Relaxed structures from a DFT study of Ge on Si's site near the interface of HfO2/SiO2 on Si(001)

They can include metastable forms and reference structures, such as a clean host or a free molecule. Learned potentials proposed many of the starting structures, and made any amorphous part.

A periodic cell (GeH8Hf66O260Si243, charge -2), relaxed in HSE06:
578
Lattice="10.8885 10.8885 0 -10.8885 10.8885 0 1.0762 -0.3654 37.9438" pbc="T T T"
O -2.558 8.109 0.23
O -8.024 13.61 0.182
O 2.868 13.611 0.182
O -2.557 18.999 0.227
Si -1.415 9.262 0.259
Si -6.849 14.736 0.291
Si 4.044 14.737 0.288
Si -1.413 20.151 0.251
Si 1.604 1.722 0.431
Si 2.016 7.049 0.365
Si -6.77 9.386 0.426
Si 4.119 9.386 0.427
Si 1.61 12.61 0.433
Si 2.017 17.936 0.359
Si -3.678 6.969 0.498
Si -3.677 17.86 0.5
Si -1.698 3.571 0.62
Si -3.374 12.679 0.581
Si 7.517 12.68 0.573
Si -1.699 14.457 0.625
Si 0.258 8.147 1.541
Si 0.259 19.035 1.535
Si -8.045 10.939 1.625
Si 2.846 10.939 1.627
Si 3.037 5.462 1.715
Si -5.241 8.193 1.749
Si 5.648 8.194 1.75
Si -2.39 10.902 1.715
Si 8.499 10.902 1.708
Si -5.204 13.671 1.664
Si 5.687 13.669 1.66
Si 3.038 16.35 1.712
Si -2.566 5.383 1.802
Si -2.566 16.272 1.802
Si 0.112 2.762 1.862
Si 0.114 13.649 1.862
Si -1.087 6.794 2.99
Si -9.349 9.529 2.993
Si 1.542 9.53 2.994
Si -3.84 9.571 3.045
Si 7.05 9.573 3.042
Si -6.603 12.266 2.978
Si 4.289 12.267 2.977
Si -1.086 17.683 2.987
Si 1.573 4.159 3.065
Si -6.537 6.799 3.122
Si 4.353 6.801 3.122
Si 1.575 15.048 3.064
Si -1.095 1.289 3.19
Si -3.951 4.107 3.157
Si -1.092 12.178 3.192
Si -3.952 14.997 3.158
Si -2.527 2.707 4.432
Si 0.227 5.49 4.434
Si -7.964 8.19 4.38
Si -2.467 8.164 4.364
Si 2.926 8.191 4.379
Si -5.243 10.917 4.379
Si 5.648 10.917 4.378
Si -7.946 13.629 4.372
Si -2.526 13.597 4.431
Si 2.944 13.63 4.371
Si 0.228 16.38 4.432
Si -2.467 19.054 4.361
Si -5.233 5.468 4.53
Si -10.618 10.834 4.488
Si 0.273 10.835 4.49
Si -5.233 16.359 4.53
Si 4.302 9.545 5.75
Si -1.141 4.092 5.763
Si 4.265 4.084 5.793
Si -3.816 6.835 5.794
Si 1.583 6.846 5.77
Si -6.589 9.544 5.751
Si -1.135 9.496 5.786
Si -9.269 12.261 5.777
Si -3.892 12.254 5.772
Si 1.623 12.261 5.777
Si 6.995 12.253 5.774
Si -1.14 14.982 5.761
Si 4.266 14.97 5.796
Si -3.815 17.727 5.793
Si 1.582 17.734 5.772
Si -1.138 20.386 5.786
Si 0.228 2.73 7.12
Si 2.925 5.476 7.124
Si -5.211 8.194 7.125
Si 5.679 8.196 7.125
Si -7.921 10.91 7.148
Si -2.507 10.888 7.1
Si 2.971 10.909 7.148
Si 8.379 10.888 7.103
Si -5.234 13.624 7.127
Si 0.23 13.62 7.118
Si 5.651 13.618 7.132
Si 2.925 16.363 7.125
Si -2.48 5.449 7.153
Si 0.225 8.16 7.154
Si -2.479 16.341 7.15
Si 0.221 19.049 7.155
Si -1.156 1.364 8.463
Si -3.872 4.082 8.485
Si 1.574 4.121 8.475
Si -6.577 6.813 8.476
Si -1.126 6.809 8.522
Si 4.313 6.814 8.474
Si -9.302 9.533 8.484
Si 1.593 9.53 8.483
Si -3.843 9.551 8.485
Si 7.044 9.552 8.49
Si -6.558 12.275 8.506
Si -1.154 12.254 8.458
Si 4.329 12.268 8.516
Si -3.87 14.976 8.483
Si 1.577 15.005 8.477
Si -1.13 17.697 8.524
Si -2.524 2.709 9.843
Si 2.972 2.795 9.817
Si -5.223 5.447 9.844
Si 5.669 5.456 9.845
Si -7.918 8.188 9.841
Si 2.974 8.183 9.844
Si -5.173 10.924 9.847
Si 0.19 10.872 9.806
Si 11.074 10.872 9.815
Si -2.52 13.603 9.837
Si 2.966 13.675 9.827
Si 0.226 5.445 9.875
Si -2.502 8.181 9.858
Si 8.384 8.182 9.864
Si 5.712 10.914 9.861
Si 0.226 16.332 9.87
Si 1.58 1.391 11.047
Si 1.574 12.267 11.06
Si -1.192 4.091 11.184
Si 4.335 4.118 11.249
Si -3.88 6.819 11.194
Si 1.607 6.824 11.202
Si 7.008 6.825 11.207
Si -6.513 9.549 11.171
Si -1.16 9.545 11.238
Si 4.38 9.529 11.188
Si -1.183 14.975 11.183
Si 1.604 17.713 11.195
Si 9.724 9.54 11.251
Si 7.045 12.248 11.278
Si -3.843 12.258 11.267
Si 4.334 14.995 11.255
Si 0.194 2.662 12.409
Si -7.895 10.997 12.373
Si 2.986 10.97 12.379
Si 0.186 13.538 12.424
Si -2.544 5.467 12.562
Si 2.991 5.527 12.591
Si -5.181 8.194 12.592
Si 0.237 8.179 12.553
Si 5.708 8.182 12.633
Si -5.189 13.64 12.634
Si 5.693 13.622 12.646
Si -2.527 16.361 12.554
Si 2.983 16.41 12.581
Si 0.245 19.065 12.559
Si 8.348 10.847 12.688
Si -2.531 10.86 12.666
Si 1.551 4.054 13.679
Si -9.192 9.621 13.704
Si 1.684 9.607 13.72
Si 1.561 14.922 13.68
Si -1.144 6.828 13.902
Si -6.591 12.235 13.902
Si -1.102 12.218 13.924
Si 4.302 12.189 13.904
Si 9.809 12.215 13.897
Si -1.123 17.699 13.911
Si -6.614 6.945 14
Si 4.278 6.923 14.048
Si -3.861 15.036 14.003
Si 7.013 15.022 14.022
Si -3.853 9.488 14.105
Si 7.039 9.472 14.159
Si 0.066 5.195 15.034
Si 2.65 13.395 15.042
Si 0.078 16.053 15.04
Si 0.59 0.193 15.128
Si 2.638 2.545 15.057
Si 0.571 11.073 15.137
Si -2.143 2.972 15.154
Si -7.546 8.823 15.155
Si 3.287 8.775 15.204
Si -5.74 10.437 15.174
Si 5.117 10.395 15.221
Si -2.174 13.871 15.18
Si -5.041 5.801 15.297
Si 5.875 5.772 15.333
Si -2.631 7.861 15.437
Si 8.296 7.828 15.473
O 1.587 1.404 15.563
O -1.03 4.095 15.607
O 1.574 12.284 15.558
O -1.02 14.957 15.625
O -3.811 6.78 15.724
O 7.099 6.766 15.751
H 0.85 5.816 16.121
H 0.904 16.674 16.095
O 3.037 3.37 16.388
O 3.092 14.181 16.385
O 0.331 10.255 16.53
O 8.219 13.088 16.487
O -2.793 13.16 16.506
O 0.361 21.129 16.512
O -8.268 8.756 16.643
H -5.467 10.843 16.581
H 5.387 10.84 16.616
O 5.15 5.403 16.727
O 2.484 8.646 16.653
O 5.063 16.41 16.696
O -1.974 8.135 16.915
O -1.881 18.933 16.941
Si 1.297 9.374 17.519
Si 1.368 20.275 17.481
O 6.534 14.595 17.682
Si 2.595 3.442 17.949
Si 7.871 13.716 17.944
Si 2.63 14.241 17.939
O -0.742 16.722 17.852
O -0.835 5.974 17.951
Si -3.05 13.648 18.036
O -4.379 14.554 18.028
O 1.081 4.058 18.073
O 1.109 14.824 18.053
Si 5.328 15.6 18.069
Si -0.927 18.305 18.119
O 0.503 19.053 18.066
Si 5.327 4.761 18.21
Si -1.111 7.552 18.18
O 0.325 8.29 18.207
O -1.647 3.559 18.425
O 2.641 1.946 18.532
O -1.639 14.335 18.486
O 3.823 4.262 18.619
Si -0.376 4.568 18.636
O 2.689 12.773 18.568
O 3.872 15.081 18.583
Si -0.346 15.339 18.619
O -8.937 10.305 18.668
O 1.995 10.27 18.654
O -3.457 12.396 18.944
O 7.371 12.605 18.958
O -4.933 5.587 19.27
O 5.858 5.783 19.32
Si 2.056 11.642 19.524
Si -8.853 11.703 19.498
O -1.917 7.775 19.588
O -1.517 18.465 19.61
O 0.524 1.308 19.848
O -4.286 10.082 19.938
O 0.531 12.109 19.852
O 6.615 10.367 20.047
O -0.205 4.803 20.208
Si -3.394 11.422 20.224
O -0.173 15.624 20.177
Si 7.431 11.752 20.323
O -1.8 11.107 20.385
O 9.021 11.431 20.492
Si -4.525 5.232 20.803
O -7.995 11.542 20.842
O 2.884 11.482 20.874
Si -0.538 11.872 21.02
Si -0.511 1.142 21.057
O -3.089 4.568 21.075
Ge 6.09 5.491 21.086
Si -1.723 8.024 21.192
Si -1.624 18.669 21.206
Hf -4.941 8.825 21.299
O -5.746 14.83 21.383
O 5.214 15.162 21.429
O -3.05 15.718 21.399
O -4.511 6.712 21.484
O 7.647 7.81 21.512
O -0.473 8.883 21.518
Hf 6.204 9.266 21.584
O -3.831 12.069 21.626
O 6.852 12.515 21.607
O 3.336 5.795 21.704
O -6.803 8.239 21.732
O 3.111 16.691 21.651
Hf -1.202 4.534 21.839
O -0.899 13.262 21.841
Hf -1.151 15.314 21.821
O -0.861 19.92 21.763
O -0.786 2.514 21.936
O 4.379 8.28 22.023
O -3.045 8.628 22.015
O 1.471 18.716 22.04
O -1.629 6.618 22.053
O 1.725 7.803 22.07
O 2.691 3.198 22.215
Si 3.837 4.326 22.211
O 2.848 14.063 22.174
Si 3.818 15.332 22.185
O 0.162 0.335 22.291
O 0.073 11.118 22.315
O -1.27 17.435 22.253
Si 2.923 18.157 22.297
Si 3.166 7.254 22.374
O -5.538 10.27 22.578
O 4.973 10.638 22.673
O 7.456 10.126 22.769
Hf -7.83 11.947 22.772
Hf 3.226 11.922 22.783
Hf 0.719 9.21 23.081
O 0.399 15.619 23.139
Hf 0.582 20.173 23.1
O 0.36 4.88 23.167
Hf -3.334 17.293 23.171
Hf -3.344 6.692 23.332
O -8.352 9.994 23.262
O 2.534 9.985 23.359
Hf -4.353 11.74 23.513
Hf 6.621 11.761 23.475
O -6.068 12.812 23.573
O 1.567 12.695 23.691
O 4.83 12.979 23.703
O 1.552 1.828 23.795
O -4.452 5.067 23.827
O 3.781 15.594 23.832
O 3.812 4.567 23.879
O -2.073 4.926 23.939
Hf -0.446 12.409 23.92
O -4.445 15.758 23.908
Hf -0.486 1.58 23.958
O 5.934 7.505 24.004
O -5.075 7.649 24.01
O -2.502 12.807 24.012
O 8.411 12.981 23.989
O -2.019 15.635 23.965
O 3.262 18.199 23.975
O 3.36 7.217 24.07
Hf -6.527 9.244 24.143
Hf 1.799 3.859 24.193
Hf 4.388 9.237 24.162
Hf 1.846 14.681 24.173
O 0.567 7.818 24.612
Hf -0.499 16.94 24.607
O 0.521 18.761 24.62
Hf -0.498 6.056 24.749
O -0.258 10.618 24.749
O 10.621 10.642 24.724
O -2.256 18.222 24.69
O -2.193 7.48 24.796
O -4.706 10.166 24.89
Hf 5.051 5.92 24.991
O 6.008 10.155 25.005
Hf 7.454 14.528 25.001
Hf 4.996 16.849 24.976
O -7.214 11.209 25.085
O 3.601 11.277 25.136
Hf -3.368 14.439 25.053
O 0.065 3.103 25.273
O 0.102 13.921 25.264
O 1.327 16.404 25.406
O 1.333 5.495 25.493
O -4.359 12.563 25.519
O 6.596 12.567 25.546
Hf -6.394 13.115 25.691
Hf 4.53 13.088 25.709
O 2.668 3.021 25.919
O 2.692 13.917 25.916
O 5.554 14.946 25.945
Hf 2.138 7.327 26.007
O -7.227 8.778 26.034
O 3.65 8.789 26.049
O -5.326 14.878 26.033
Hf 2.081 18.22 25.971
O -4.238 6.317 26.334
O 6.642 6.276 26.37
O 8.565 9.759 26.439
O 3.734 6.043 26.515
O -2.311 9.783 26.532
O -1.12 16.918 26.536
O 3.694 16.946 26.487
O -1.15 6.017 26.623
Hf 8.26 7.569 26.672
Hf -4.088 10.667 26.743
Hf 6.782 10.656 26.744
Hf -2.629 7.604 26.794
Hf -0.386 10.449 26.786
Hf 10.467 10.419 26.767
O 1.412 0.786 26.875
O -2.94 3.779 26.907
O 1.229 9.122 26.881
Hf -7.911 10.49 26.91
Hf 2.996 10.498 26.92
O 1.414 11.673 26.927
O 1.242 20.03 26.858
O 9.885 12.345 27.038
O -2.921 14.641 26.956
O -0.999 12.358 27.07
Hf 0.902 13.611 27.139
Hf 0.899 2.725 27.161
O -6.246 11.834 27.354
O 4.693 11.769 27.384
O 6.5 8.834 27.589
O -4.419 8.851 27.57
Hf -4.414 15.806 27.914
Hf 6.459 15.818 27.878
O -0.962 7.938 28.048
O 1.853 17.777 28.042
O -0.94 18.863 27.951
O 1.91 6.914 28.073
O -0.547 3.921 28.214
O -3.667 12.043 28.185
O 7.232 12.025 28.215
O -0.527 14.818 28.201
O 2.195 3.813 28.33
O 2.199 14.682 28.329
Hf -2.036 13.398 28.406
Hf 8.819 13.392 28.358
Hf 3.352 5.492 28.49
O 4.869 14.573 28.472
Hf 3.319 16.373 28.465
O -2.867 17.052 28.528
O -2.914 6.181 28.557
O -6.034 14.596 28.555
Hf -0.941 16.786 28.645
Hf -0.98 5.868 28.748
O -5.732 6.416 28.835
O 5.189 6.414 28.869
O -8.154 9.705 28.869
O 2.736 9.707 28.896
O -0.3 10.331 28.886
O 10.579 10.346 28.866
Hf 0.785 19.42 28.95
Hf 0.8 8.518 28.973
Hf -5.334 12.778 29.203
Hf 5.554 12.76 29.192
O 0.905 1.88 29.377
Hf -5.158 8.345 29.385
Hf 5.761 8.344 29.392
O 0.874 12.775 29.412
O -3.631 14.343 29.436
O 7.259 14.368 29.409
O -5.54 10.481 29.649
O 5.373 10.487 29.687
O -7.195 12.392 29.925
O 3.689 12.395 29.914
O 0.141 6.939 30.123
O 0.102 17.86 30.092
Hf 2.344 2.993 30.196
Hf 2.33 13.87 30.2
O -1.671 12.734 30.295
O 9.235 12.772 30.262
O 2.86 5.131 30.388
O -3.552 8.237 30.387
O 7.361 8.215 30.4
O 2.853 16.021 30.37
Hf -7.337 10.363 30.52
Hf 3.572 10.36 30.533
Hf -0.029 11.372 30.592
Hf 10.859 11.391 30.569
O -1.376 4.641 30.792
O -1.38 15.483 30.805
O -6.504 8.487 30.909
O 4.396 8.481 30.919
O 0.882 9.356 30.894
O 0.889 20.258 30.872
O -5.055 13.351 31.269
O 5.834 13.372 31.254
Hf -2.989 14.122 31.405
Hf 7.896 14.13 31.378
O 1.912 0.843 31.629
O 1.92 11.723 31.634
O 1.052 3.689 31.672
O 1.061 14.574 31.694
Si -3.199 8.426 31.946
Si -0.319 4.488 31.988
Si 7.692 8.416 31.96
Si -0.32 15.365 31.995
O 3.502 3.402 32.065
O -3.83 4.922 32.107
Hf 0.249 7.858 32.127
O 3.507 14.299 32.056
O -3.837 15.803 32.116
Hf 0.245 18.752 32.108
O -1.741 7.861 32.203
O -1.738 18.751 32.231
O 2.38 7.219 32.276
O -3.442 9.967 32.346
O 7.441 9.96 32.348
O -1.021 10.984 32.309
O 9.858 10.988 32.276
O 2.378 18.111 32.262
Hf 2.495 16.084 32.443
Hf 2.499 5.195 32.454
Si -6.083 13.483 32.524
Si 4.81 13.492 32.515
O 0.337 5.81 32.627
O 7.809 12.612 32.649
O 0.336 16.706 32.602
O -7.693 9.845 32.717
O 3.21 9.845 32.732
O -3.076 12.612 32.685
O -4.392 7.599 32.773
O 6.496 7.593 32.786
Si -2.487 11.145 32.949
Si 8.396 11.148 32.928
O -6.676 12.023 32.93
O 4.221 12.029 32.918
O 4.721 5.956 32.972
Hf -6.847 7.96 32.951
Hf 4.049 7.958 32.955
Si -8.175 11.362 33.008
Si 2.724 11.362 33.012
O 4.724 16.851 32.962
O -1.093 3.583 33.122
Si -4.518 5.95 33.105
Si 6.367 5.942 33.114
O -1.084 14.47 33.145
O 0.287 8.7 33.936
O -5.479 14.192 33.867
O 5.413 14.197 33.862
O 0.292 19.584 33.926
O 1.901 0.776 34.339
O 1.911 11.668 34.342
O 2.426 5.212 34.428
O 2.424 16.105 34.417
O -3.707 5.848 34.524
O -3.706 16.727 34.531
O -2.631 10.953 34.577
O 8.264 10.967 34.558
Si -0.898 3.437 34.767
O 3.413 7.632 34.832
Si -0.893 14.321 34.786
O 3.409 18.522 34.825
O 0.62 2.88 35.139
O 0.627 13.767 35.156
O -1.265 4.905 35.328
O -1.631 7.456 35.273
O -2.079 13.385 35.321
O 8.801 13.396 35.303
O -1.265 15.788 35.347
O -1.631 18.34 35.27
O 3.479 2.518 35.377
Si 2.444 6.466 35.436
Si -0.135 8.129 35.366
O 3.485 13.411 35.376
Si -5.786 13.672 35.388
Si 5.107 13.675 35.382
Si 2.441 17.354 35.43
Si -0.135 19.016 35.356
Si 1.95 1.939 35.471
Si -2.412 6.057 35.488
O -4.687 12.462 35.546
O 6.203 12.462 35.536
Si 1.958 12.827 35.476
Si -2.412 16.942 35.493
Si -3.077 12.129 35.582
Si 7.814 12.134 35.57
O 0.94 6.99 35.757
O 0.938 17.877 35.752
O -0.09 9.214 36.614
O -5.46 14.677 36.637
O 5.435 14.676 36.634
O -0.091 20.101 36.604
O 1.872 1.239 36.935
O 2.874 5.902 36.908
O 1.883 12.122 36.937
O 2.876 16.791 36.9
O -3.036 6.003 36.991
O -3.04 16.896 36.995
O -2.755 11.666 37.091
O 8.142 11.672 37.078
H -0.133 3.641 37.243
H -5.046 9.595 37.163
H 5.841 9.595 37.161
H -0.132 14.525 37.248
O -6.777 7.891 37.902
O 4.11 7.892 37.907
